compound  case  functional  Hirshfeld charge on the Zr atom [e]  Hirshfeld charge on the trimethylsilyl ligand [e]  Hirshfeld charge on each methoxo ligand [e]
gaseous Zr(SiMe3)(OMe)3  name: trimethoxo(trimethylsilyl)zirconium  ωB97X-D3(BJ)  0.72  -0.14  -0.19